AuCuGa2O4 (P-6m2)
functional: MACE-MPA-0 (machine-learned potential)
remark: without LO-TO splitting
top optical phonon: 638 cm-1

Au₃Zr₂Cd (P4/mmm)
functional: PET-OMAD-S (machine-learned potential)
remark: without LO-TO splitting
top optical phonon: 167 cm-1

strontium aluminum niobate (I4/m)
functional: BEEF-vdW
remark: doubtful; without LO-TO splitting
top optical phonon: 804 cm-1

Pt3Hg2 (P-3m1)
functional: HSE06
remark: without LO-TO splitting
top optical phonon: 163 cm-1

AsSeBr (P2₁/m), on the lattice of AsSeCl
functional: rVV10
remark: without LO-TO splitting
top optical phonon: 247 cm-1

cesium hexabromohafnate (P3̄m1)
functional: r²SCAN
remark: without LO-TO splitting
top optical phonon: 200 cm-1

B2 rhodium aluminide, -1% biaxial strain in the (110) plane
functional: HSE03
remark: without LO-TO splitting
top optical phonon: 304 cm-1

tristrontium dibismuthide (P3̄m1)
functional: r²SCAN
remark: without LO-TO splitting
top optical phonon: 122 cm-1

zinc silicon nitride (R3̄m)
functional: HSE06
remark: without LO-TO splitting
top optical phonon: 770 cm-1

AlGa₂Sb₂As (Imm2)
functional: PET-OMat-S (machine-learned potential)
remark: without LO-TO splitting
top optical phonon: 312 cm-1

NbWS₂Se₂ (P6̄m2)
functional: r2SCAN+D3(BJ)
remark: without LO-TO splitting
top optical phonon: 417 cm-1

PdPtCo₂Si₂ (P4mm), +1.5% uniaxial strain along [110]
functional: r²SCAN
remark: without LO-TO splitting
top optical phonon: 435 cm-1